PBE+D3 gives Cl substituting for Se (site 1 of 2) in Sn4S3Se2Te3 [Pm] (1 in 4) a density of electronic states g(E) within roughly 0.4 eV on either side of the Fermi level of 0.277 states/eV per atom.

PBE gives an yttrium substitutional on barium in cubic barium niobium ruthenium oxide Ba2NbRuO6 [Fm-3m] (on 1 of 8 sublattice sites) (remark: doubtful) a density of electronic states g(E) within roughly 0.4 eV on either side of the Fermi level of 0.275 states/eV per atom and a spin polarization around the Fermi energy of -56.20 %.

PBE gives cubic intermetallic ZrNi5 [F-43m] (remark: doubtful) a density of electronic states g(E) within roughly 0.4 eV on either side of the Fermi level of 1.058 states/eV per atom.

GFN1-xTB (tight binding) gives TiMo2ReS8 [Pmm2] a density of electronic states g(E) within roughly 0.4 eV on either side of the Fermi level of 0.579 states/eV per atom.

PBEsol gives Cu substituting for Fe (site 1 of 2) in C14 ScFe2 [P63/mmc] (12.5% Cu) a density of electronic states g(E) within roughly 0.4 eV on either side of the Fermi level of 1.006 states/eV per atom, a spin polarization around the Fermi energy of -9.55 %, a M_tot per cell of 8.525 μB and a maximum local spin moment of 1.498 μB.

rev-vdW-DF2 gives Cl substituting for Se (site 1 of 4) in NbW2MoSe8 [Pmm2] (1 in 16) a density of electronic states g(E) within roughly 0.4 eV on either side of the Fermi level of 0.299 states/eV per atom.

PBEsol predicts that Hf8N5 [P-4m2] has a density of electronic states g(E) within roughly 0.4 eV on either side of the Fermi level of 0.446 states/eV per atom.

RPBE predicts that Ti2VPt [Fm-3m] has a density of electronic states g(E) within roughly 0.4 eV on either side of the Fermi level of 0.891 states/eV per atom, a spin polarization around the Fermi energy of -42.19 % and a maximum local spin moment of 0.956 μB.

PBE predicts that a mercury substitutional on gallium in A15 V3Ga (with 25% mercury) has a density of electronic states g(E) within roughly 0.4 eV on either side of the Fermi level of 1.323 states/eV per atom and a maximum local spin moment of 0.000 μB.

r²SCAN gives a neutral Hf vacancy (site 1 of 3) in Hf2TaNbC4 [C2/m] (32-atom cell) a density of electronic states g(E) within roughly 0.4 eV on either side of the Fermi level of 0.212 states/eV per atom.

r²SCAN predicts that an antimony substitutional on titanium (next to 3 S and 3 Se) in trigonal Ti4S2Se3Te3 [P3m1] (with 25% antimony) has a density of electronic states g(E) within roughly 0.4 eV on either side of the Fermi level of 0.499 states/eV per atom.

LDA predicts that a copper substitutional on cobalt in tetragonal intermetallic Fe2CoNi [P4/mmm] (with 25% copper) has a density of electronic states g(E) within roughly 0.4 eV on either side of the Fermi level of 1.214 states/eV per atom, a spin polarization around the Fermi energy of -66.43 %, a M_tot per cell of 29.08 μB and a maximum local spin moment of 2.643 μB.

GFN1-xTB (tight binding) gives trigonal Ge2SiC [P3m1] a density of electronic states g(E) within roughly 0.4 eV on either side of the Fermi level of 0.149 states/eV per atom.

PBEsol predicts that orthorhombic platinum lithium zinc germanide Pt3Li3ZnGe [Pmm2] has a density of electronic states g(E) within roughly 0.4 eV on either side of the Fermi level of 0.383 states/eV per atom.

LDA gives α-BiFeO3 (remark: not the ground state; doubtful) a density of electronic states g(E) within roughly 0.4 eV on either side of the Fermi level of 0.551 states/eV per atom and a spin polarization around the Fermi energy of -42.27 %.

LAK gives rhombohedral ordered Sn0.5Ge0.5 [R-3m] a density of electronic states g(E) within roughly 0.4 eV on either side of the Fermi level of 0.023 states/eV per atom.